reduced-density amorphous InGaZnO4 (ρ = 5.24 g cm⁻³), Ga atom (bonded to 4 O; 3.35 Å from the defect) at interstitial H (charge -1; as H on metal; nearest metals Zn at 1.7 Å, Zn at 1.8 Å, Ga at 3.3 Å, In at 3.5 Å and In at 3.6 Å) by r²SCAN (remark: not checked against measurements; a learned potential made the glass; usually not the lowest form at this charge; includes a lasting rearrangement of the glass; without the cell's charged background, about 0.2 eV higher per unit of positive charge; with the core hole its sign may differ) -> initial-state Ga 1s binding-energy shift (relative to its element's mean in the defect-free film) -0.07 eV, initial-state Ga 1s binding-energy shift (relative to the same atom without the defect) -0.07 eV